First-principles data

Within SCAN+rVV10, trigonal PbCdSeTe (P3m1) is found to have a hole effective mass m_h* harmonically averaged over directions of 0.578 m₀. Within r2SCAN, tetragonal InAgCl₄ (I-4) (remark: doubtful) is found to have a hole effective mass m_h* harmonically averaged over directions of 2.170 m₀. Within r2SCAN, rhombohedral Tl₂MgS₄ (R-3m) is found to have a hole effective mass m_h* harmonically averaged over directions of 2.164 m₀. Within SOGGA11, Al2BiSbO8 (Immm) is found to have a hole effective mass m_h* harmonically averaged over directions of 1.446 m₀, a G_VRH of 107.1 GPa, a VRH Young's modulus of 265.0 GPa, a maximum phonon frequency at Γ (simulation cell) of 740.0 cm-1, an E_mix (ref. AlBiO₄ and AlSbO₄, both Cmmm) of 5.080 meV atom⁻¹ and a Voigt-Reuss-Hill Poisson ratio ν_VRH of 0.237. Within TM, Sr3Sc4O9 (R-3m) is found to have a hole effective mass m_h* harmonically averaged over directions of 1.285 m₀. Within PBEsol, monoclinic SnSr₂S₄ (P2₁/m) is found to have a hole effective mass m_h* harmonically averaged over directions of 0.554 m₀. orthorhombic AlCsSe₂ (Ama2) was studied in PBEsol (remark: doubtful), where its hole effective mass m_h* harmonically averaged over directions equals 1.832 m₀. Sc2AsPSe6Te2 (P1) was studied in vdW-DF-cx, where its hole effective mass m_h* harmonically averaged over directions equals 0.550 m₀. Within r2SCAN, triclinic Ca₂Li₂BrCl₅ (P1) (remark: doubtful) is found to have a hole effective mass m_h* harmonically averaged over directions of 2.028 m₀. Within LDA, HfTiN2S (I4mm) is found to have a hole effective mass m_h* harmonically averaged over directions of 0.425 m₀, a G_VRH of 26.98 GPa, a VRH Young's modulus of 76.17 GPa, an elastic modulus C11 of 187.9 GPa and an elastic modulus C12 of 124.1 GPa. Within r2SCAN, tetragonal Sr₃AsIBr₂ (P4/mmm) is found to have a hole effective mass m_h* harmonically averaged over directions of 0.432 m₀. rhombohedral InC₃O₆H₃ (R3m) was studied in PBEsol (remark: doubtful), where its hole effective mass m_h* harmonically averaged over directions equals 1.552 m₀. Within TASK, In2GaAlSb4 (Pm) is found to have a hole effective mass m_h* harmonically averaged over directions of 0.102 m₀. Within TPSS, trigonal Ta₂BaS₆ (P-31m) (remark: doubtful) is found to have a hole effective mass m_h* harmonically averaged over directions of 0.592 m₀. Within rVV10, triclinic SbSe₂S₃F (P1) is found to have a hole effective mass m_h* harmonically averaged over directions of 0.587 m₀, a G_VRH of 8.63 GPa, a VRH Young's modulus of 22.41 GPa and a Voigt-Reuss-Hill Poisson ratio ν_VRH of 0.298. Within PBEsol, Tl3SbSe3 (R3m) is found to have a hole effective mass m_h* harmonically averaged over directions of 0.300 m₀, a G_VRH of 8.88 GPa, a VRH Young's modulus of 23.58 GPa, an elastic modulus C11 of 36.78 GPa and an elastic modulus C12 of 13.42 GPa.